First-principles data

| compound | symmetry | method | mean atoms-in-molecules (AIM) basin volume for Sr [Å^3] | mean atoms-in-molecules (AIM) basin volume for Ca [Å^3] | mean atoms-in-molecules (AIM) basin volume for La [Å^3] | mean atoms-in-molecules (AIM) basin volume for In [Å^3] |
|---|---|---|---|---|---|---|
| SrCa2LaIn4 | R-3m | r2SCAN meta-GGA | 20.9 | 16.0 | 26.6 | 40.7 |